a-InGaZnO₄ (cooling rate 3 K/ps), In atom (bonded to 5 O; 2.83 Å from the defect) at an O vacancy holding one H (charge -1; as H on metal; the missing O was bonded to 2 Ga and 2 Zn; nearest metals Zn at 1.3 Å, Zn at 1.6 Å, Ga at 2.3 Å, In at 2.8 Å and Ga at 3.2 Å) by HSE06 on r²SCAN geometries (remark: such values missed their lab check, which had only other elements; a learned potential made the glass; it may ionize in a larger cell; metals trap two of the electrons, and in HSE06 such forms are almost never as stable as charge +1; the sign means little, as η is near 1) → nuclear quadrupole interaction constant C_Q(¹¹⁵In) 150 MHz